Calculated properties

Within r2SCAN, Ag3Au7Zn2 (space group P2/m, monoclinic) is found to have a states at the Fermi level per eV per atom of its element (Ag 4d) of 0.042, a states at the Fermi level per eV per atom of its element (Au 5d) of 0.074 and a states at the Fermi level per eV per atom of its element (Zn 3d) of 0.005.
Rh3B (space group Cmcm) was studied in r2SCAN, where its states at the Fermi level per eV per atom of its element (Rh 4d) equals 1.20 and its states at the Fermi level per eV per atom of its element (B 2p) equals 0.077.
C18H16IS8 (space group P-1, triclinic) was studied in r2SCAN+rVV10, where its states at the Fermi level per eV per atom of its element (C 2p) equals 0.096, its states at the Fermi level per eV per atom of its element (H 1s) equals 0.004, its states at the Fermi level per eV per atom of its element (S 3p) equals 0.37 and its states at the Fermi level per eV per atom of its element (I 5p) equals 0.009.
Within r2SCAN, NPdTi3 (space group I4/mcm, tetragonal) is found to have a states at the Fermi level per eV per atom of its element (Ti 3d) of 0.71, a states at the Fermi level per eV per atom of its element (Pd 4d) of 0.21 and a states at the Fermi level per eV per atom of its element (N 2p) of 0.030.
Within r2SCAN, AgGaIn (space group Pmmm, orthorhombic) is found to have a states at the Fermi level per eV per atom of its element (Ag 4d) of 0.055, a states at the Fermi level per eV per atom of its element (In 5s) of 0.060, a states at the Fermi level per eV per atom of its element (In 5p) of 0.34, a states at the Fermi level per eV per atom of its element (Ga 4s) of 0.089 and a states at the Fermi level per eV per atom of its element (Ga 4p) of 0.29.
Al2Ir2Si (space group P-3m1, trigonal) was studied in r2SCAN, where its states at the Fermi level per eV per atom of its element (Ir 5d) equals 0.41, its states at the Fermi level per eV per atom of its element (Al 3p) equals 0.20 and its states at the Fermi level per eV per atom of its element (Si 3p) equals 0.22.
SrAg2Au (space group R3m) was studied in r2SCAN, where its states at the Fermi level per eV per atom of its element (Sr 4d) equals 0.43, its states at the Fermi level per eV per atom of its element (Ag 4d) equals 0.033 and its states at the Fermi level per eV per atom of its element (Au 5d) equals 0.048.
Within r2SCAN, As2HfP2Ti3 (space group P3m1, trigonal) is found to have a states at the Fermi level per eV per atom of its element (Hf 5d) of 0.40, a states at the Fermi level per eV per atom of its element (Ti 3d) of 0.70, a states at the Fermi level per eV per atom of its element (As 4s) of 0.005, a states at the Fermi level per eV per atom of its element (As 4p) of 0.041 and a states at the Fermi level per eV per atom of its element (P 3p) of 0.028.